First-principles data

Task: estimate the r2SCAN meta-GGA result for Nb3W6Ta2Mo [Immm] (at 4.5 GPa).
Answer: calculated band gap 0.00 eV

Q: What does MS-B86bl give for rhombohedral Ru2 Te3 [#148] (remark: doubtful: it includes the strain energy of another functional's geometry)?
A: The formation enthalpy is -0.17 eV atom⁻¹.

Task: estimate the DD-r²SCANH result for alpha-quartz GeO2 [P3121] (-1% uniaxial strain along [0001]).
Answer: calculated band gap 7.45 eV
Measurements on unstrained GeO2 (hexagonal, quartz type, P3121) find a band gap of 6.6 eV.

Q: What does PET-OMAD-S (machine-learned potential) give for rhombohedral As1 Bi1 La1 Lu1 [#160] (+3% biaxial strain parallel to (0001))?
A: The V/N is 29.2 Å^3/atom.

Q: What does r2SCAN meta-GGA give for monoclinic Ag1 Al5 Co2 Ni2 [#10]?
A: The V/N is 12.4 Å^3/atom.

Q: What does SevenNet-l3i5 (machine-learned potential) give for rhombohedral Bi6 O12 Te1 [#148]?
A: The V/N is 15.8 Å^3/atom.

Task: estimate the evGW0@r²SCAN result for 2H-zinc selenide (under uniaxial strain of -0.75% in the [11̄00] direction).
Answer: calculated band gap 2.72 eV
Experiment gives unstrained ZnSe (wurtzite, P63mc) a band gap of 2.8 eV (300 K, direct).

Task: estimate the SCAN+rVV10 result for monoclinic C₃H₃BrN₂O₃ [#11].
Answer: reciprocal of the direction-averaged inverse hole effective mass 2.604 m₀